formula	symmetry	system	method	surface energy per unit area [J m⁻²]
(110) Ag$_4$SnSb surface	P4/mmm, No. 123	7.8-Å-thick slab	DFT (PBEsol)	0.49
BaIrRhB2	I-4m2	(100) surface, 3.9 Å film	DFT (PBEsol)	1.66
(110) Zr$_4$NO surface	I4$_1$md, No. 109	8.0-Å-thick slab	SevenNet-0 (machine-learned potential)	1.81
(110) TiTaMoIr surface	F-43m, No. 216	6.6-Å-thick slab	DFT (PBEsol)	3.00